Simulation summary

formula & symmetry & system & theory & Cl site-projected magnetic moment inside the PAW augmentation sphere, defect charge -1 [Bohr magnetons] \\
\hline
zinc blende GaP & #216 & P-site Cl & r²SCAN & 0.03 \\